Computed values

| crystal | symmetry | system | theory | remark | result |
|---|---|---|---|---|---|
| hydroxylated ($\bar{1}$11) face of monoclinic-phase HfO$_2$ bearing 2.3 terminal and 2.3 bridging OH groups per square nanometer | - | O atom (in C9H17HfN2O3; bonded to H and O, and to Hf of the surface; donating an H bond to O) of the adsorbed product of the step O-Hf(C5H5)(NMe2)2* + O3 → O-Hf(C5H5)(NMe2)(NMeCH2-OOOH)* (earlier: HfCp(NMe2)3 binds at O-H and loses NMe2 as HNMe2), coverage 0.76 per nm² | r²SCAN on r²SCAN+rVV10 geometries | the product may have lower forms | Bader charge on O in the ground state -0.71 e |
| Ge in place of one Mo atom in the top plane of the Mo(100) surface | - | - | BEEF-vdW on rescaled rev-vdW-DF2 geometries | the same calculation in rev-vdW-DF2 missed its lab check on pure metals | substitution energy of Ge for Mo relative to bulk Ge and bulk Mo -1.71 eV; energy of segregation from the corresponding site 4.6 Å deep to this site (negative if favorable) -2.15 eV |
| wurtzite ZnO | P63mc | N on O's site next to Sn on Zn's site, charge +1, atom: O with 1 Sn at 2.00 Å and 3 Zn at 2.03 to 2.08 Å, 2.0 Å from the defect | HSE06 ΔSCF on r²SCAN geometries | such values missed their lab check | ΔE$_B$(O 1s) relative to the perfect crystal 1.28 eV |
| initially bare monoclinic ZrO2(-111), after adsorbing 6.8 HBr per nm² | - | removal of one surface atom as H2O(g), 1.33 nm² cell | rev-vdW-DF2//r²SCAN+rVV10 | not checked against measurements; a rebuilt layer, which a real surface needn't reach; an upper bound | removal energy at the easiest site found, with any ligands taken from the surface 0.99 eV |
| gaseous tBu-dad | - | name: 1,4-di-tert-butyl-1,4-diazabutadiene | binary-encounter-Bethe (BEB) theory on Hartree-Fock orbitals with an ωB97M-V threshold | not checked against measurements | total ionization cross section at an incident electron energy of 10 eV 0.124 Å²; total ionization cross section at an incident electron energy of 12 eV 0.608 Å²; total ionization cross section at an incident electron energy of 15 eV 2.53 Å²; total ionization cross section at an incident electron energy of 20 eV 8.43 Å²; total ionization cross section at an incident electron energy of 30 eV 17.8 Å²; total ionization cross section at an incident electron energy of 50 eV 26.0 Å² |
| clean α-Al$_2$O$_3$(0001) | - | etch step *OH + *OH → *O + H2O(g) (H2O forming from OH and a neighbouring OH; once the site has reacted with 2 HF), 1.37 nm² cell | transition-state theory on RPBE//r²SCAN+rVV10 | not checked against measurements; the initial surface may have a lower form; the products lie above the transition state | log10 of the barrier-crossing rate constant in s⁻¹ at 25 °C -5.5; log10 of the barrier-crossing rate constant in s⁻¹ at 250 °C 2.8; log10 of the barrier-crossing rate constant in s⁻¹ at 600 °C 7.2 |
| Co substituting for Al at the (211) twin boundary in θ-CuAl2 | - | 2.71 solute atoms per nm² | r²SCAN + Landauer transport | this method missed its lab check on pure metals' clean boundaries; may include another fault beside the boundary; what a magnetic solute adds depends strongly on the functional; the functionals differ on the solute's moment; may not be converged | specific resistance of the spin-up channel 2.52 fΩ m²; spin-down specific resistance 2.78 fΩ m² |
| YAG (Y3Al5O12) | Ia-3d | La on Al's site, on the 16a site with 6 O neighbours at a mean 1.92 Å, with the pure elements as reservoirs | rev-vdW-DF2 with HSE06 band edges | not converged with the cell's size; not checked against measurements | midgap formation energy 2.02 eV; favored charge state for the Fermi level at the gap center 0.00 e |
| clean TiN (100) facet | - | reaction [C5H7O2]* + Ru(dmbd)(CO)3 → [C5H7O2]Ru(dmbd)(CO)2* + CO (Ru(dmbd)(CO)3 = tricarbonyl(2,3-dimethylbutadiene)ruthenium) at a full inhibitor layer of acetylacetone (enol) (bound by Hacac → C5H7O2* + ½ H2; 3.4 per nm²), 1.78 nm² cell | rev-vdW-DF2//r²SCAN+rVV10 | not checked against measurements; from a constrained structure, not a true saddle; its electronic state is in doubt | activation barrier from the adsorbed state 5.61 eV |
| Au | Fm-3m | free-standing 0.71 nm thick (111) film, 3 atomic layers | PBEsol on rescaled r²SCAN geometries | - | density of states at the Fermi level 0.323 states/(eV atom) |
| Al1 Ir1 | Pm$\bar{3}$m | substitutional Ni on the Al sublattice at an anti-phase boundary on (110), with a shift of 1/2[1-11], after sliding sideways from the ideal structure | RPBE on r²SCAN geometries | not checked against measurements; the reference site may not be converged; this method finds another magnetic state | ΔE$_{seg}$ (site adjacent to the fault plane, nearest position, negative = segregation favored) 0.498 eV; E$_{seg}$ at the most stable site near the fault, negative for binding 0.313 eV |
| clean (0001) surface of ruthenium | - | reaction Hf(NMe2)4 → Hf(NMe2)3* + NMe2* (Hf(NMe2)4 = tetrakis(dimethylamido)hafnium) at a full inhibitor layer of HCOOH (bound by HCOOH → CHO2* + ½ H2; 7.6 per nm²), less one molecule per cell,, 1.57 nm² cell, gas at 10 Pa | transition-state theory on rev-vdW-DF2//r²SCAN+rVV10 | not checked against measurements; the inhibitors move aside, over an unknown barrier; the product can fall back, so it assumes a further step that takes 1 s; with estimated vibrations | log10 of the net rate per site in s⁻¹ at 150 °C, ignoring competing reactions -12.5; log10 of the net rate per site in s⁻¹ at 250 °C, ignoring competing reactions -13.4; log10 of the net rate per site in s⁻¹ at 350 °C, ignoring competing reactions -14.4 |
| scandium-doped wurtzite AlN (16.7% of cation sites) | - | (0001) film at +1% biaxial strain, one quasi-random Al40Sc8N48 cell | DFT-PBEsol | not checked against measurements | cell parameter a 3.219 angstrom; cell parameter c 4.947 angstrom |
| amorphous-phase InGaZnO$_4$ | - | O atom (bonded to 2 In, 1 Ga and 1 Zn; 3.27 Å from the defect) at an O vacancy (charge 0; the missing O was bonded to 1 Ga and 3 Zn; nearest metals Zn at 1.7 Å, Zn at 1.8 Å, Ga at 1.8 Å, Zn at 2.6 Å and In at 3.4 Å) | LAK on r²SCAN geometries | such values missed their lab check; a learned potential made the glass | C_Q (e²qQ/h) of ¹⁷O 2.14 MHz |
| C-type lanthanum(III) oxide | - | H$_{i}$ defect | r²SCAN with HSE06 band edges | r2SCAN misplaces the host's 4f levels; a lower state may be missing; a charge may not be stable; the host's gap may be too narrow | (+/−) CTL above the VBM 2.96 eV; (+/−) CTL below the CBM 1.96 eV |
| aqueous cleavage of the Sn-O bond of Sn(OH)3-OSn(OH)2CH3 (a cluster model of a tin-oxo resist) by HF2⁻ | - | 3 further explicit waters, etchant at 1 mol/L, a path on which the metal first binds the new group | ωB97M-V/C-PCM//B3LYP-D4 | this method missed its lab check; another path, with a much lower barrier, may be taken instead; the metal has fewer neighbors than in many solids, so may react far more easily than its film; the metal may hold too few waters; ωB97M-V's barriers on metals are below measured ones; forms with a further bridge, which can be much lower, were left out | Gibbs free energy barrier at 25 °C (largest rise from the reactants or any preceding minimum) 41.2 kJ/mol; log10 of the reaction rate per bond in 1/s from the Eyring equation at 25 °C with 1 M etchant 5.6 |